| compound | method | remark | thermochemical reaction threshold ΔE(0 K) [eV] |
|---|---|---|---|
| the gas-phase dissociative electron attachment e⁻ + AlH(tBu) → AlH + tBu⁻ | B2GP-PLYP-D3(BJ)//ωB97X-D3(BJ) | not checked against measurements | 1.57 |